* (Al, P):HfO₂, antipolar orthorhombic Pbca, Al/(all cations) = 9.38%, P/(all cations) = 9.38%, no applied stress, one SQS realization with cell contents Hf₂₆Al₃P₃O₆₄: HSE06 on r2SCAN+rVV10 geometries (remark: not checked against measurements) energy relative to the monoclinic phase 198.6 meV per formula unit